Formula  Case  Method  Remark  Result
single Co adatom on α-cristobalite SiO2(101) with 4.9 F per nm²  unreacted on the surface  rev-vdW-DF2  the same calculation in r2SCAN+rVV10 missed its lab check  binding energy against the free atom (positive if bound) 0.15 eV
low-density amorphous InGaZnO₄ (5.53 g/cm³)  O atom (bonded to 2 Ga and 1 Zn; 3.18 Å from the defect) at interstitial H (charge +1; as a hydroxyl; nearest metals Ga at 2.4 Å, Ga at 2.6 Å, Zn at 2.6 Å, Zn at 2.9 Å and Ga at 3.0 Å)  HSE06 on r2SCAN geometries  such values missed their lab check; a learned potential made the glass  quadrupole coupling C_Q of ¹⁷O 5.60 MHz